Simulation summary

rhombohedral ordered Mg₀.₅Cd₀.₅O (No. 166); DFT-HSE06; atomic volume 11.2 Å3/atom
AlGeTe3 (P-31m); DFT-r2SCAN; mass density 5.11 g/cc; ΔE vs. competing phases 5 meV per atom; E_coh per atom 3.16 eV/atom
NaZn2AlS4 (I-42m); DFT-r2SCAN; high-frequency dielectric constant ε_∞ (r2SCAN) 4.60
trigonal Ga₂S (No. 164); r2SCAN with the coupling to phonons; Sommerfeld coefficient γ (r2SCAN, SOC-corrected where applicable) 3.74 mJ/(mol K²)